{"compound": "Mo1 S2 Se2 V1", "space_group": "P3m1", "system": "As substituting for Se (As_Se) (next to 3 Mo), 1 in 8", "method": "PBE+D3(BJ)", "length of lattice vector a [Å]": 3.220, "unit-cell parameter c [Å]": 11.97, "average bond length at the dopant site (3 nearest neighbors) [Å]": 2.556, "relative change in volume per atom [%]": -1.003}